| Crystal | Symmetry | System | Theory | Remark | Result |
|---|---|---|---|---|---|
| MgZn7S5Se3 | P3m1 | arsenic-for-sulfur substitution (site 5 of 5), 1/15 substitution | HSE | - | calculated gap between filled and empty levels 0.000 eV |
| ZnC4H4O4 | C2 | nitrogen-for-carbon substitution (3-fold site), 1/16 substitution | PBEsol+D3 | - | calculated gap between filled and empty levels 1.121 eV |
| Ti2Cl3I3 | Amm2 | - | SOGGA | - | calculated gap between filled and empty levels 0.000 eV |
| Sn3Pt2S8Se2 | P3m1 | phosphorus-for-sulfur substitution (site 5 of 8), 1/24 substitution | r²SCAN | - | calculated gap between filled and empty levels 0.000 eV |
| BeCN2 | I-42d | antimony-for-beryllium substitution, 1/12 substitution | HSE | - | calculated gap between filled and empty levels 1.958 eV; net spin moment of the cell 1 μB; largest spin moment on one atom 0.565 μB |
| La3CuSiS7 | P63 | bismuth-for-silicon substitution, 1/4 substitution | PBE0-1/3 | - | calculated gap between filled and empty levels 1.942 eV; net spin moment of the cell 1 μB; largest spin moment on one atom 0.234 μB |
| AgAlSe2 | P3m1 | Ge substituting for Al, 25% Ge | HSE | - | calculated gap between filled and empty levels 0.000 eV |
| ordered inverse spinel Zn2TiO4 | - | iron-for-zinc substitution (4-fold site), 1/8 substitution | GGA-PBEsol | - | calculated gap between filled and empty levels 0.000 eV |
| Sb4Te3 | R-3m | selenium-for-tellurium substitution (3-fold site), 1/12 substitution | HSE | - | calculated gap between filled and empty levels 0.044 eV |
| GaCl | C2/m | - | optB88-vdW | - | calculated gap between filled and empty levels 0.053 eV |
| Cu2HgSnS4 | I-42m | Pt substituting for Sn, 1 in 5 | r²SCAN | - | calculated gap between filled and empty levels 0.000 eV |
| In4P2AsSb | I-4 | silicon-for-phosphorus substitution (site 1 of 2), 1/10 substitution | OFR2 | - | calculated gap between filled and empty levels 0.000 eV |
| HfZr2TiSe8 | P3m1 | - | optB86b-vdW | - | calculated gap between filled and empty levels 0.044 eV |
| Ag2CuPTe4 | I-4 | zinc-for-copper substitution, 1/4 substitution | HSE | doubtful: a missing or small moment may come from starting with too little spin, or none | calculated gap between filled and empty levels 0.000 eV |
| Sn7Si9 | Pmm2 | Bi substituting for Sn (site 6 of 7), 1 in 14 | HSE | - | calculated gap between filled and empty levels 0.000 eV |
| CsCrVCl6 | P312 | neutral vacant chlorine site, 27 atoms/cell | HISS | - | calculated gap between filled and empty levels 2.491 eV; net spin moment of the cell 19 μB; largest spin moment on one atom 3.590 μB |